Task: estimate the HSE06-D3(BJ)//r2SCAN+rVV10 result for the etch step (*O)3SiF + H2S(g) → (*O)2SiF(SH) + *OH (H2S breaking the Si-O back bond) on amorphous SiO₂ with a surface OH concentration of 4.1 × 10¹⁴ cm⁻² (cleavage of the 1.63 Å bond of the Si initially coordinated by F at 1.58 Å and O at 1.60, 1.61 and 1.63 Å, cell area 1.45 nm²) (remark: r2SCAN+rVV10 missed its lab check on barriers; one patch of a glass that a learned potential made; one site of one small amorphous model; the reference surface relaxed to a lower form; the surface is metastable, as it has a lower form).
Answer: activation barrier (from the adsorbed state) 1.97 eV, transition-state energy (relative to the separated reactants) 1.50 eV, reverse barrier 1.95 eV and overall barrier (largest rise from any state to a later one) 1.97 eV

Q: What does rev-vdW-DF2//r2SCAN+rVV10 give for the etch step (*Ge)2(*GeH)SiF + HF(g) → (*Ge)(*GeH)SiF2 + *GeH (HF breaking the Si-Ge back bond) on Si0.5Ge0.5(100)-(2×1), with one H on each dimer atom (at the Si that starts bonded to F at 1.61, Ge at 2.38, Ge at 2.39 and Ge at 2.45 Å, whose 2.39 Å bond breaks, 1.22 nm² cell) (remark: r2SCAN+rVV10 missed its lab check on barriers; one random arrangement of the alloy)?
A: The activation barrier (from the adsorbed state) is 1.41 eV, the transition-state energy (relative to the separated reactants) is 1.06 eV and the reverse barrier is 1.77 eV.

Task: estimate the rev-vdW-DF2//r2SCAN+rVV10 result for the reaction HCl(g) → Cl* + H* (dissociative adsorption) at the two atoms of one dimer (bare As and bare As) on bare GaAs(001)-c(4×4) (β structure) (dimer at the centre of its block, simulation cell of 1.28 nm²) (remark: r2SCAN+rVV10 missed its lab check on barriers).
Answer: activation barrier (from the adsorbed state) 0.80 eV, transition-state energy (relative to the separated reactants) 0.62 eV, reverse barrier 0.16 eV and overall barrier (largest rise from any state to a later one) 0.80 eV

Q: What does optB88-vdW//r2SCAN+rVV10 give for the reaction iPrOH → OiPr* + H* (by O-H scission, with the H going to the surface's N; iPrOH = isopropanol) on bare TiN(100) slab (1.16 nm² of surface per supercell) (remark: r2SCAN+rVV10 missed its lab check on barriers; its electronic state is in doubt)?
A: The activation barrier (from the adsorbed state) is 0.41 eV.

Task: estimate the rev-vdW-DF2//r2SCAN+rVV10 result for the reaction BuPO3H2 → O2P(OH)Bu* + H* (by O-H scission; BuPO3H2 = butylphosphonic acid) on amorphous Ta₂O₅ with 4.7×10¹⁴ OH/cm² (1.27 nm² of surface per supercell) (remark: r2SCAN+rVV10 missed its lab check on barriers; one patch of a glass that a learned potential made; the slab has a lower form).
Answer: activation barrier (from the adsorbed state) 0.25 eV and transition-state energy (relative to the separated reactants) -1.78 eV

Q: What does RPBE//r2SCAN+rVV10 give for the reaction SiHCl3(g) → SiCl3* + H* (dissociative adsorption) at the two atoms of one dimer (bare Si and bare Si) on H-terminated Si(001)-(2×1) except at the reaction site (slab model with a 2.36 nm² lateral cell) (remark: r2SCAN+rVV10 missed its lab check on barriers)?
A: The activation barrier (from the adsorbed state) is 0.53 eV, the transition-state energy (relative to the separated reactants) is 0.68 eV, the reverse barrier is 2.26 eV and the overall barrier (largest rise from any state to a later one) is 0.68 eV.

Q: What does ωB97M-V//r2SCAN+rVV10 give for the reaction O-H* + SiH3(NSi2H6) → O-SiH3* + disilazane (first ligand exchange) on hydroxylated monoclinic HfO₂(1̄11) with 2.3 terminal and 2.3 bridging OH/nm² (slab model with a 1.31 nm² lateral cell) (remark: r2SCAN+rVV10 missed its lab check on barriers; a more strongly bound state lies off this path; other bonds change too)?
A: The activation barrier (from the adsorbed state) is 0.48 eV.

Q: What does optB88-vdW//r2SCAN+rVV10 give for the reaction [C4H9O3P]H* + MoCl5 → [C4H9O3P]MoCl4* + HCl at a full inhibitor layer of butylphosphonic acid (bound by BuPO3H2 + OH* → PC4H10O3* + H2O; 5.6 per nm²) on OH-covered Cu₂O(100) (5.6 bridging OH per nm²), a model for native Cu oxide (1.43 nm² of surface per supercell) (remark: not checked against measurements; from a constrained structure, not a true saddle; the adsorbed precursor is ionized, so this holds only at about one per cell)?
A: The activation barrier (from the adsorbed state) is 5.23 eV.

Task: estimate the rev-vdW-DF2//r2SCAN+rVV10 result for the reaction N-H* + SiH3(NiPr2) → N-SiH3* + HNiPr2 (SiH3(NiPr2) = (diisopropylamino)silane) on amorphous Si₃N₄ with 4.3 NH₂ and 4.3 NH per 100 Å² of surface (1.16 nm² of surface per supercell) (remark: r2SCAN+rVV10 missed its lab check on barriers; a lower path may exist; its edge-sharing tetrahedra may be unusually reactive; one patch of a glass that a learned potential made; the slab has a lower form).
Answer: activation barrier (from the adsorbed state) 1.17 eV and transition-state energy (relative to the separated reactants) 0.58 eV

Task: estimate the HSE06-D3(BJ)//r2SCAN+rVV10 result for the reaction [C6H6N]* + Mo(PhEt)2 → [C6H6N]Mo(PhEt)* + PhEt (Mo(PhEt)2 = bis(ethylbenzene)molybdenum) at a full inhibitor layer of aniline (bound by aniline + OH* → C6H6N* + H2O; 4.5 per nm²) on amorphous Al2O3 with 7.2 OH per nm² (1.11 nm² cell) (remark: not checked against measurements; crowded by its periodic images; from a constrained structure, not a true saddle; one patch of a glass that a learned potential made; the slab has a lower form).
Answer: activation barrier (from the adsorbed state) 4.53 eV

Q: What does r2SCAN+rVV10 give for the reaction O-H* + Mo(NMe2)4 → O-Mo(NMe2)3* + HNMe2 (Mo(NMe2)4 = tetrakis(dimethylamido)molybdenum) on amorphous MoO3 with 4.1 OH per nm² (a model of molybdenum's native oxide) (1.46 nm² cell) (remark: this method missed its lab check on barriers; a higher saddle may lie on the way; a structure isn't fully relaxed; an unconfirmed saddle; one patch of a glass that a learned potential made)?
A: The activation barrier (from the adsorbed state) is 1.02 eV and the transition-state energy (relative to the separated reactants) is -2.53 eV.

Q: What does RPBE//r2SCAN+rVV10 give for the reaction OctPO3H2 → C8H18O3P* + H* (by C-H scission; OctPO3H2 = octylphosphonic acid) on clean W(110) (1.48 nm² of surface per supercell) (remark: r2SCAN+rVV10 missed its lab check on barriers; crowded by its periodic images)?
A: The activation barrier (from the adsorbed state) is 0.99 eV and the transition-state energy (relative to the separated reactants) is 0.88 eV.

Task: estimate the HSE06-D3(BJ)//r2SCAN+rVV10 result for the reaction O-H* + O-TiCl3* → (O)2TiCl2* + HCl (later ligand exchange; following O-H* + TiCl4 → O-TiCl3* + HCl; the grafted Ti is bonded to one O and one OH of the surface) on OH-terminated anatase TiO₂(001) with 4.7 terminal OH groups per nm² (slab model with a 1.28 nm² lateral cell) (remark: r2SCAN+rVV10 missed its lab check on barriers).
Answer: activation barrier 0.47 eV, reverse barrier (from the adsorbed products) 0.42 eV and overall barrier (largest rise from any state to a later one, desorption included) 0.47 eV

Task: estimate the r2SCAN on r2SCAN+rVV10 geometries result for the reaction B-N + NH3 → B-NH2 + H-N of one molecule with one B-N bond in amorphous sp² network of BN (one 1.51 Å bond screened for low saddle-point and product energies, nearest neighbours 3 N for the attacked B and 3 B for the leaving N, whose remaining bonds lie 105° and 135° from this one) (remark: barely checked against measurements; the glass is a bond-switching model; probably about 0.2 eV too low, to judge by coupled cluster on molecules; the highest of 2 saddles; the molecule is no longer intact at the start).
Answer: activation barrier (from the molecule's lowest state beside the bond) 0.62 eV

Q: What does rev-vdW-DF2//r2SCAN+rVV10 give for the reaction O-H* + Mo(NMe2)4 → O-Mo(NMe2)3* + HNMe2 (Mo(NMe2)4 = tetrakis(dimethylamido)molybdenum) on native oxide of Co metal (wurtzite CoO(0001) model, 5.7 bridging OH groups per nm²) (1.40 nm² of surface per supercell) (remark: r2SCAN+rVV10 missed its lab check on barriers; a spin crossing wasn't calculated; an electron probably moves on adsorption; includes a rearrangement of the surface; its electronic state is in doubt; this method nearly closes the oxide's gap)?
A: The activation barrier (from the adsorbed state) is 1.03 eV.

Task: estimate the rev-vdW-DF2//r2SCAN+rVV10 result for the ligand transfer F* + Al(C2H5)3 → C2H5* + AlF(C2H5)2, which hands C2H5 to a top Zn atom (originally bonded to 4 F and 1 O) on fluorinated wurtzite ZnO(10-10), with 11.9 F per nm² (1.34 nm² cell) (remark: r2SCAN+rVV10 missed its lab check on barriers; a higher saddle may lie on the way; a lower path may exist; a structure isn't fully relaxed; its electronic state is in doubt; the surface is metastable, as it has a lower form).
Answer: activation barrier (from the adsorbed state) 0.09 eV